{"compound": "amorphous InGaZnO4 cooled from the melt at 270 K/ps", "system": "H atom (of a hydroxyl; nearest O at 0.980 and 1.81 Å; its O has Ga at 1.87 Å (which has 4 O), Zn at 2.09 Å (5 O), Ga at 2.29 Å (5 O)) at interstitial H (charge -1; as a hydroxyl; nearest metals Ga at 2.3 Å, Ga at 2.3 Å, Zn at 2.4 Å, Zn at 2.5 Å and In at 3.2 Å)", "method": "LAK on r2SCAN geometries", "remark": "such values missed their lab check, which had only other elements; a learned potential made the glass; metals trap two of the electrons, and in HSE06 such forms are almost never as stable as charge +1; includes a lasting rearrangement of the glass", "NQCC C_Q for ²H [MHz]": 0.243, "asymmetry parameter of the nuclear quadrupole interaction": 0.07}
{"compound": "SiO2 (amorphous)", "system": "reaction Si-O + H2 → Si-H + H-O of one molecule with one Si-O bond, at one 1.65 Å bond picked for a low transition state, with the attacked Si bonded to 4 O, and the leaving O to 2 Si at an angle of 157° to the bond", "method": "PBE0-D3(BJ) on r2SCAN+rVV10 geometries", "remark": "barely checked against measurements; a learned potential made the glass; probably about 0.2 eV too low, to judge by coupled cluster on molecules", "E(TS) − E(free molecule) − E(empty glass) [eV]": 1.93, "energy barrier relative to the most stable pre-reaction complex at the bond [eV]": 1.87}